Computed values

## CrMnFeAl [R3m]
r²SCAN results
electric field gradient Vzz at Cr: 2.39 ×10²¹ V/m²
asymmetry parameter η of the Cr EFG tensor: 0.00
modulus of the chromium nuclear quadrupole coupling e²Qq/h: 8.68 MHz
max. NQR freq. (Cr): 4.34 MHz
electric field gradient Vzz at Mn: 1.11 ×10²¹ V/m²
asymmetry parameter η of the Mn EFG tensor: 0.00

## La5Y6Sc [C2/m]
r²SCAN results
volume per atom: 35 Å³ per atom

## Hg2IrF8 [C2/m]
r²SCAN results
volume per atom: 14 Å³ per atom

## Mg3Ag7Ga2 [I4/mmm]
r²SCAN results
unscreened plasma energy of the conduction electrons: 7.32 eV
lowest plasmon energy: 9.33 eV
quasi-static Q_LSPR (−ε1/ε2) at 633 nm: 1.1
total solar absorptance of an opaque surface: 21 %
luminous transmittance of a 10 nm thick film: 28 %
width of the hyperbolic region: 0.00 eV

## NaMnPaSe4 [Imma]
r2SCAN+rVV10 results
average Bader volume per Na atom: 9.5 Å3
average Bader volume per Mn atom: 12.6 Å3
average Bader volume per Pa atom: 20.5 Å3
average Bader volume per Se atom: 35.0 Å3

## Ca5Pd2Sb [I4/mcm]
r²SCAN results
C_abs/V of a small sphere in water (400–700 nm): 23 μm²/μm³
C_abs/V of a small sphere in water (700–1350 nm): 11 μm²/μm³

## Ni2FeTe3 [P2_1/m]
r2SCAN+rVV10 results
bulk modulus B: 38 GPa

## Ca3PtSn3Ge2 [P-62m]
r²SCAN results
unscreened plasma energy of the conduction electrons: 4.14 eV
minimum unscreened ħω_p over polarizations: 3.24 eV
lowest plasmon energy: 13.24 eV
quasi-static Q_LSPR (−ε1/ε2) at 633 nm: 0.00
total solar absorptance of an opaque surface: 43 %
luminous transmittance of a 10 nm thick film: 22 %

## La2Rh3Al9 [C2/c]
r²SCAN results
worst-axis ρ0λ: 37.6 ×10⁻¹⁶ Ω m²

## Y6As3PS2 [C2/m]
r²SCAN results
EF-referenced center of mass of the occupied P 3p partial DOS: -3.22 eV
3p orbital population per S atom (occupied states): 4.7
EF-referenced center of mass of the occupied S 3p partial DOS: -5.13 eV

## HfTa2Sn [P21/m]
r²SCAN results
5d orbital population per Hf atom (occupied states): 3.1
EF-referenced center of mass of the occupied Hf 5d partial DOS: -1.97 eV
5d orbital population per Ta atom (occupied states): 4.0
EF-referenced center of mass of the occupied Ta 5d partial DOS: -1.96 eV
5s orbital population per Sn atom (occupied states): 1.3
EF-referenced center of mass of the occupied Sn 5s partial DOS: -8.37 eV

## Ni2SiO4 [Pnma]
r2SCAN+U shifted to the HSE06 gap results
long-wavelength index of refraction: 1.83
high-frequency dielectric constant ε∞: 3.36
refractive index at a wavelength of 589 nm: 1.86
long-wavelength birefringence: 0.040
birefringence (λ = 589 nm): 0.043
Abbe number: 46
expt.: refractive index 1.976 (orthorhombic, at 589 nm, least principal value)